First-principles data

Formula	Space group	System	Functional	Remark	Result
clean Ru(0001)	-	C atom (bonded to 3 H, and to 3 Ru of the surface) of intact adsorbed CH3, adsorption density 0.99 nm⁻²	PBEsol ΔSCF on r2SCAN+rVV10 geometries	-	C 1s binding energy (referenced to the Fermi level, calibrated to one measured line) 284.22 eV
a-SiO2 (4.1 OH/nm²)	-	reaction O-[C4H12NSi]* + Mo(NtBu)2(NMe2)2 → O-Mo(NtBu)2(NMe2)* + [C4H12NSi]NMe2 (Mo(NtBu)2(NMe2)2 = bis(tert-butylimido)bis(dimethylamido)molybdenum) at a full inhibitor layer of bis(dimethylamino)dimethylsilane (bound by SiMe2(NMe2)2 + H* → SiC4H12N* + C2H7N; 2.1 per nm²), 1.45 nm² surface unit cell	rev-vdW-DF2//r2SCAN+rVV10	not checked against measurements; from a constrained structure, not a true saddle; one patch of a glass that a learned potential made; the slab has a lower form	transition-state energy relative to the separated reactants 1.50 eV; activation barrier relative to the adsorbed state 2.22 eV
the gas-phase dissociative ionization e⁻ + Ir(CO)(NO) → Ir(CO)⁺ + NO + 2 e⁻	-	-	PBE0-D3(BJ)//ωB97X-D3(BJ)	not checked against measurements	thermodynamic energy threshold E_thr at 0 K 11.15 eV
reaction Ir(MeCp)(chd)* → Ir(cyclo[C(CH2)CHCHCHCH])(chd)* + H* on Ir(111) precovered with 1.2 (MeCp) per nm²	-	1.61 nm² cell, chd: 1,3-cyclohexadiene	RPBE//rev-vdW-DF2	any barrier to entering the layer is left out	ETS − E(gas-phase reactant) 1.55 eV
F-decorated O vacancy near the interface of amorphous HfO2 on amorphous SiO2	-	depth in a-HfO2 = 0.3 Å, relative to interface 1	DFT-HSE06	one site in one model; not checked against measurements	energy required to remove the F atom to a free neutral atom at fixed defect charge 0 4.28 eV; fluorine binding energy (positive when bound, relative to the free atom) for EF at the bottom of the conduction band of amorphous HfO2 7.39 eV
C	P6_3/mmc	layered graphitic form, fully relaxed tensile deformation in the [0001] direction	r2SCAN+rVV10	-	length of the most stretched C–C bond at 12.5% tensile strain 1.418 Å; length of the most stretched C–C bond at 15% tensile strain 1.418 Å; length of the most stretched C–C bond at 17.5% tensile strain 1.418 Å; length of the most stretched C–C bond at 20% tensile strain 1.418 Å; length of the most stretched C–C bond at 22.5% tensile strain 1.418 Å
*Al(CH3) → *Al + *CH3 on CoAl(110), Al/Co-terminated	-	-	optB88-vdW//rev-vdW-DF2	this method puts whole depositions too far uphill	energy change of the surface reaction, each species adsorbed on its own 0.64 eV
vacuum-separated HfO2 (110) slab containing 7 cation planes and constructed from the tetragonal structure (space group P42/nmc)	-	3.6 x 3.6 x 5.2 Å reference cell for hkl, uncovered surfaces, symmetry kept fixed	LDA on r2SCAN+rVV10 geometries	not checked against measurements; keeps its phase only while its symmetry is held	surface energy σ (mean of both faces) 2.20 J/m2; ΔE_tot w.r.t. the bulk P21/c phase 624.9 meV per cation; magnitude of the vacuum potential step across the slab 0.00 eV
interstitial H2 molecule in a-InGaO with In:Ga = 1:2	-	mean over sites beside voids	DD-PBE0 + transition-state theory with r2SCAN prefactors	a learned potential made the glass; not checked against measurements	log10 of the lowest-barrier hop rate per second, H2 → H on metal + hydroxyl, charge 0, 100 °C 3.2; log10 of the lowest-barrier hop rate per second, H2 → H on metal + hydroxyl, charge 0, 250 °C 5.8; log10 of the lowest-barrier hop rate per second, H2 → H on metal + hydroxyl, charge 0, 400 °C 7.2
alpha-Al2O3	R-3c	Pt_i, lowest formation energy configuration for each q	DD-r2SCAN	not checked against measurements	Ω_rel at q = 0 23.8 Å3; strain derivative of the formation energy in charge state 0 under tensile biaxial strain in the (001) plane -508 meV/%; dE_f/dε for uniaxial stress ∥ [100] (ε > 0 in tension, q = 0, min. over orientations) -204 meV/%; strain sensitivity of the defect formation energy under [100] uniaxial tensile stress, signed maximum over orientations (q = 0) -162 meV/%
aqueous reaction Si(OH)3-OH + HF2⁻ (Si–O bond scission)	-	no further explicit waters, etchant at 1 mol/L, associative path	ωB97M-V/C-PCM//B3LYP-D4	this method missed its lab check; with so few waters the separated reactants lie too high, so the etchant seems too reactive	ΔG‡ at 25 °C (maximum rise in G from the reactants or any prior minimum) 38.9 kJ/mol; log10 of the Eyring rate constant per bond (s⁻¹) at 25 °C and 1 M etchant 6.0
amorphous gallium zinc oxide with an atomic Ga:Zn ratio of 1:1	-	O atom (neighbours Ga at 1.83 Å (which has 4 O), Ga at 1.85 Å (4 O), Zn at 1.99 Å (4 O); 2.5 Å from the defect) at interstitial H (charge -1; as H on metal; nearest metals Zn at 1.6 Å, Zn at 1.9 Å, Ga at 2.2 Å, Ga at 3.0 Å and Ga at 3.1 Å)	LAK ΔSCF on r2SCAN geometries	not checked against measurements; a learned potential made the glass; usually not the lowest form at this charge; without the cell's charged background, about 0.2 eV higher per unit of positive charge	EB(O 1s) − ⟨EB(O 1s, defect-free film)⟩ -0.05 eV
reaction SiCl2* → SiCl* + Cl* on Ni/Si-terminated NiSi(111) precovered with 3.5 Cl per nm²	-	1.16 nm² surface supercell	r2SCAN+rVV10//rev-vdW-DF2	the same calculation in rev-vdW-DF2 missed its lab check on clean surfaces' barriers; the saddle has no imaginary mode on a rigid slab; the surface itself rearranges; the layer rearranges into a higher form than its reference, and a lower one may exist	transition-state energy relative to the adsorbed reactant 0.23 eV; reverse reaction barrier with respect to separately adsorbed products 0.95 eV; TS energy shift, covered minus clean surface, gas-referenced 0.43 eV
Co(C5H5)2 crystal	-	hypothetical P21/c molecular crystal with 2 formula units in the primitive cell, packing taken from the Fe analog	rev-vdW-DF2	this method missed its lab check on differences between like compounds	Δ_subE_ZPE -3.7 kJ/mol
NF3 adsorbed on bare Ti-terminated TiN(111)	-	adsorbed as the whole molecule, 1.08 per square nanometre	r2SCAN+rVV10	the slab's magnetism is unchecked; the slab's magnetism is probably much exaggerated; at best metastable, as a reacted form is lower in r2SCAN+rVV10	surface deformation energy 0.01 eV; distortion energy of the adsorbate, E_dist,ads 0.05 eV; adsorbate-slab interaction energy, excluding deformation energies -0.51 eV; E_ads,nl (nonlocal dispersion part of the adsorption energy) -0.20 eV; change in zero-point energy upon adsorption -0.05 eV; highest harmonic vibrational frequency of the adsorbate 669 cm-1
In-Ga-Zn oxide (amorphous, 2:1:1 metal atomic ratio)	-	O atom (bonded to 2 In and 1 Zn; 3.82 Å from the defect) at an O vacancy holding one H (charge +1; as H on metal; the missing O was bonded to 2 In, 1 Ga and 1 Zn; nearest metals In at 2.1 Å, Zn at 2.2 Å, In at 2.2 Å, Ga at 2.5 Å and Zn at 3.0 Å)	LAK on r2SCAN geometries	such values missed their lab check; a learned potential made the glass	¹⁷O quadrupolar coupling constant C_Q 4.70 MHz